When K₂O₆Pt₂Zn (No. 12) is calculated with r²SCAN + SOC, the valence-band spin splitting is 0.00 meV, the valence-band spin-splitting coefficient α is 0.00 eV Å, the spin splitting Δ_CB is 0.00 meV and the spin-splitting parameter α of the conduction band is 0.00 eV Å.
When B₁₂H₁₂Rb₂ (No. 202) is calculated with r²SCAN + SOC, the valence-band spin splitting is 0.00 meV, the valence-band spin-splitting coefficient α is 0.00 eV Å, the spin splitting Δ_CB is 0.00 meV and the spin-splitting parameter α of the conduction band is 0.00 eV Å.
We ran r²SCAN + SOC on HIK (No. 160) and found that its valence-band spin splitting is 0.00 meV and its spin splitting Δ_CB is 0.00 meV.
We ran r²SCAN + SOC on CaMo₂O₈Sr (No. 119) and found that its valence-band spin splitting is 0.00 meV and its spin splitting Δ_CB is 0.00 meV.
We ran r²SCAN + SOC on AgLi₂O₄P (No. 121) and found that its valence-band spin splitting is 54 meV and its spin splitting Δ_CB is 0.00 meV.
When Cl₂Cu₂ITl (No. 11) is calculated with r²SCAN + SOC, the valence-band spin splitting is 0.00 meV, the valence-band spin-splitting coefficient α is 0.00 eV Å, the spin splitting Δ_CB is 0.00 meV and the spin-splitting parameter α of the conduction band is 0.00 eV Å.
We ran r²SCAN + SOC on C16H18RuS2 (P-1) and found that its valence-band spin splitting is 0.00 meV, its valence-band spin-splitting coefficient α is 0.00 eV Å, its spin splitting Δ_CB is 0.00 meV and its spin-splitting parameter α of the conduction band is 0.00 eV Å.
We ran r²SCAN + SOC on FO₃TlU (No. 11) and found that its valence-band spin splitting is 0.00 meV, its valence-band spin-splitting coefficient α is 0.00 eV Å, its spin splitting Δ_CB is 0.00 meV and its spin-splitting parameter α of the conduction band is 0.00 eV Å.
We ran r²SCAN + SOC on CeLiNaSe₃ (No. 11) and found that its valence-band spin splitting is 0.00 meV, its valence-band spin-splitting coefficient α is 0.00 eV Å, its spin splitting Δ_CB is 0.00 meV and its spin-splitting parameter α of the conduction band is 0.00 eV Å.
We ran r²SCAN + SOC on Br₇CeK₃ (No. 8) and found that its valence-band spin splitting is 19 meV, its valence-band spin-splitting coefficient α is 0.13 eV Å and its spin splitting Δ_CB is 16 meV.
When LiO₆SbW (No. 60) is calculated with r²SCAN + SOC, the valence-band spin splitting is 0.00 meV, the valence-band spin-splitting coefficient α is 0.00 eV Å, the spin splitting Δ_CB is 0.00 meV and the spin-splitting parameter α of the conduction band is 0.00 eV Å.
We ran r²SCAN + SOC on C18H14BrNO2 (P-1) and found that its valence-band spin splitting is 0.00 meV, its valence-band spin-splitting coefficient α is 0.00 eV Å, its spin splitting Δ_CB is 0.00 meV and its spin-splitting parameter α of the conduction band is 0.00 eV Å.
When Ag2ZnAlF7 (Imma) is calculated with r²SCAN + SOC, the valence-band spin splitting is 0.00 meV, the valence-band spin-splitting coefficient α is 0.00 eV Å, the spin splitting Δ_CB is 0.00 meV and the spin-splitting parameter α of the conduction band is 0.00 eV Å.
We ran r²SCAN + SOC on Rb2SbO(OH)5 (P-1) and found that its valence-band spin splitting is 0.00 meV, its valence-band spin-splitting coefficient α is 0.00 eV Å, its spin splitting Δ_CB is 0.00 meV and its spin-splitting parameter α of the conduction band is 0.00 eV Å.
We ran r²SCAN + SOC on O₈Sr₆Zr (No. 225) and found that its valence-band spin splitting is 0.00 meV, its valence-band spin-splitting coefficient α is 0.00 eV Å, its spin splitting Δ_CB is 0.00 meV and its spin-splitting parameter α of the conduction band is 0.00 eV Å.
We ran r²SCAN + SOC on C₁₁H₈Cl₂N₂OS (No. 2) and found that its valence-band spin splitting is 0.00 meV, its valence-band spin-splitting coefficient α is 0.00 eV Å, its spin splitting Δ_CB is 0.00 meV and its spin-splitting parameter α of the conduction band is 0.00 eV Å.